Calculated properties

Compound; Symmetry; Case; Theory; Remark; Result
orthorhombic Ti2N2O; Cmc21, #36; -; MACE-MPA-0 (machine-learned potential); without LO-TO splitting; highest phonon wavenumber at q = 0 (without LO–TO splitting) 743 1/cm
hexagonal MoCrC2; P63/mmc, #194; Hf_Mo, sublattice concentration 1/8; DFT-LDA; -; D(E) averaged from about 0.4 eV below to about 0.4 eV above EF 0.405 states/eV per atom